We ran rev-vdW-DF2 on SiCl2F* dissociation to SiCl2* + F* on the Ti5Si3(0001) surface exposing both Si and Ti (remark: the program warned about an electronic state; the barrier may be too low, as DFT didn't follow the whole path) and found that its TS F···Si distance (bond cleavage) is 2.47 angstrom, its modulus of the imaginary harmonic frequency of the transition structure on a rigid slab is 90 cm^-1, its net adsorbate charge at the transition state from Bader analysis is -1.19 e and its ΔE_ZPE‡ for the forward reaction is -0.03 eV.